Relaxed structures from a DFT study of CH3C adsorbed on Al-terminated NiAl(100)

They can include metastable forms and reference structures, such as a clean host or a free molecule. Learned potentials proposed many of the starting structures, and made any amorphous part.

A slab (Al48C2H3Ni36), relaxed in rev-vdW-DF2 with the first 48 atoms held:
89
Lattice="10.3862 0 0 -3.9947 9.5872 0 0 0 27.5" pbc="T T F"
Al 1.997 0.4 6
Al 5.992 1.198 6
Al -0.399 1.997 6
Al 3.595 2.796 6
Al 7.59 3.595 6
Al 1.198 4.394 6
Al 5.193 5.193 6
Al -1.198 5.992 6
Al 2.796 6.791 6
Al 6.791 7.59 6
Al 0.399 8.389 6
Al 4.394 9.188 6
Ni 0 0 7.44
Ni 3.995 0.799 7.44
Ni 7.989 1.598 7.44
Ni 1.598 2.397 7.44
Ni 5.593 3.196 7.44
Ni -0.799 3.995 7.44
Ni 3.196 4.794 7.44
Ni 7.19 5.593 7.44
Ni 0.799 6.392 7.44
Ni 4.794 7.19 7.44
Ni -1.598 7.989 7.44
Ni 2.397 8.788 7.44
Al 1.997 0.4 8.881
Al 5.992 1.198 8.881
Al -0.399 1.997 8.881
Al 3.595 2.796 8.881
Al 7.59 3.595 8.881
Al 1.198 4.394 8.881
Al 5.193 5.193 8.881
Al -1.198 5.992 8.881
Al 2.796 6.791 8.881
Al 6.791 7.59 8.881
Al 0.399 8.389 8.881
Al 4.394 9.188 8.881
Ni 0 0 10.321
Ni 3.995 0.799 10.321
Ni 7.989 1.598 10.321
Ni 1.598 2.397 10.321
Ni 5.593 3.196 10.321
Ni -0.799 3.995 10.321
Ni 3.196 4.794 10.321
Ni 7.19 5.593 10.321
Ni 0.799 6.392 10.321
Ni 4.794 7.19 10.321
Ni -1.598 7.989 10.321
Ni 2.397 8.788 10.321
Al 2.027 0.344 11.755
Al 6.021 1.198 11.819
Al -0.463 2.003 11.755
Al 3.659 2.79 11.756
Al 7.561 3.595 11.819
Al 1.168 4.45 11.756
Al 5.192 5.177 11.781
Al -1.21 6.019 11.819
Al 2.782 6.784 11.781
Al 6.805 7.597 11.782
Al 0.41 8.363 11.819
Al 4.396 9.204 11.782
Ni 1.598 2.397 12.858
Ni 0.029 0.043 13.209
Ni 3.168 4.752 13.209
Ni 4.793 7.189 13.211
Ni 3.999 0.797 13.267
Ni -0.803 3.998 13.266
Ni 7.126 5.634 13.264
Ni 2.46 8.745 13.264
Ni 8.042 1.637 13.418
Ni 5.543 3.154 13.417
Ni 0.78 6.331 13.415
Ni -1.582 8.054 13.419
Al 1.964 0.574 14.635
Al -0.227 2.034 14.635
Al 3.428 2.763 14.636
Al 1.231 4.229 14.636
Al 5.124 5.202 14.645
Al 2.831 6.73 14.645
Al 6.754 7.65 14.644
Al 4.464 9.177 14.645
Al 5.996 1.135 14.673
Al 7.589 3.657 14.674
Al -1.258 5.972 14.673
Al 0.457 8.412 14.674
C 1.604 2.412 15.746
C 1.61 2.427 17.291
H 2.026 1.496 17.713
H 0.596 2.543 17.707
H 2.217 3.258 17.689

A slab (Al48C2H3Ni36), relaxed in rev-vdW-DF2 with the first 48 atoms held:
89
Lattice="10.3862 0 0 -3.9947 9.5872 0 0 0 27.5" pbc="T T F"
Al 1.997 0.4 6
Al 5.992 1.198 6
Al -0.399 1.997 6
Al 3.595 2.796 6
Al 7.59 3.595 6
Al 1.198 4.394 6
Al 5.193 5.193 6
Al -1.198 5.992 6
Al 2.796 6.791 6
Al 6.791 7.59 6
Al 0.399 8.389 6
Al 4.394 9.188 6
Ni 0 0 7.44
Ni 3.995 0.799 7.44
Ni 7.989 1.598 7.44
Ni 1.598 2.397 7.44
Ni 5.593 3.196 7.44
Ni -0.799 3.995 7.44
Ni 3.196 4.794 7.44
Ni 7.19 5.593 7.44
Ni 0.799 6.392 7.44
Ni 4.794 7.19 7.44
Ni -1.598 7.989 7.44
Ni 2.397 8.788 7.44
Al 1.997 0.4 8.881
Al 5.992 1.198 8.881
Al -0.399 1.997 8.881
Al 3.595 2.796 8.881
Al 7.59 3.595 8.881
Al 1.198 4.394 8.881
Al 5.193 5.193 8.881
Al -1.198 5.992 8.881
Al 2.796 6.791 8.881
Al 6.791 7.59 8.881
Al 0.399 8.389 8.881
Al 4.394 9.188 8.881
Ni 0 0 10.321
Ni 3.995 0.799 10.321
Ni 7.989 1.598 10.321
Ni 1.598 2.397 10.321
Ni 5.593 3.196 10.321
Ni -0.799 3.995 10.321
Ni 3.196 4.794 10.321
Ni 7.19 5.593 10.321
Ni 0.799 6.392 10.321
Ni 4.794 7.19 10.321
Ni -1.598 7.989 10.321
Ni 2.397 8.788 10.321
Al 2.004 0.398 11.754
Al 5.974 1.203 11.755
Al -0.396 1.998 11.778
Al 3.579 2.796 11.783
Al 7.582 3.61 11.774
Al 1.178 4.371 11.778
Al 5.181 5.223 11.778
Al -1.191 5.959 11.768
Al 2.814 6.806 11.771
Al 6.799 7.566 11.767
Al 0.434 8.394 11.761
Al 4.389 9.2 11.77
Ni 6.392 9.576 13.15
Ni 3.969 0.779 13.238
Ni 7.967 1.632 13.179
Ni 3.148 4.801 13.216
Ni 0.831 6.389 13.2
Ni -1.526 7.948 13.183
Ni 1.555 2.348 13.328
Ni 5.582 3.254 13.258
Ni -0.846 3.904 13.332
Ni 7.203 5.558 13.291
Ni 4.801 7.294 13.305
Ni 2.463 8.821 13.308
Al 5.962 1.232 14.542
Al 1.988 0.322 14.586
Al 3.585 2.804 14.604
Al 1.174 4.394 14.614
Al 5.146 5.253 14.585
Al -1.155 5.979 14.578
Al 2.794 6.784 14.618
Al 6.854 7.596 14.581
Al 0.434 8.379 14.6
Al -0.418 1.929 14.759
Al 7.551 3.583 14.762
Al 4.426 9.248 14.758
C 9.21 0.775 16.207
H 7.505 3.564 16.366
C 9.195 0.799 17.546
H 8.666 0.048 18.148
H 9.712 1.572 18.13
